r2SCAN gives tetragonal samarium vanadate (I4$_{1}$/amd, no. 141) (at a temperature of 300 K) a lattice thermal conductivity within one 100 nm grain (a) of 5.4 W/(m K), a lattice thermal conductivity within one 100 nm grain (b) of 5.4 W/(m K) and a lattice thermal conductivity within one 100 nm grain (c) of 6.9 W/(m K).
r2SCAN predicts that CuPtTeO$_{6}$ (C2/c, no. 15) (at a temperature of 300 K) has a lattice thermal conductivity within one 100 nm grain (a) of 8.0 W/(m K), a lattice thermal conductivity within one 100 nm grain (b) of 8.6 W/(m K) and a lattice thermal conductivity within one 100 nm grain (c) of 3.5 W/(m K).
r2SCAN predicts that alpha-Bi(SeO$_{3}$)Cl (at a temperature of 300 K) has a lattice thermal conductivity within one 100 nm grain (a) of 0.57 W/(m K), a lattice thermal conductivity within one 100 nm grain (b) of 1.1 W/(m K) and a lattice thermal conductivity within one 100 nm grain (c) of 0.98 W/(m K).
r2SCAN gives Mg$_{3}$TeO$_{6}$ (magnesium orthotellurate) (R$\bar{3}$, no. 148) (at a temperature of 600 K) a lattice thermal conductivity within one 100 nm grain (a) of 3.5 W/(m K), a lattice thermal conductivity within one 100 nm grain (b) of 3.5 W/(m K) and a lattice thermal conductivity within one 100 nm grain (c) of 3.4 W/(m K).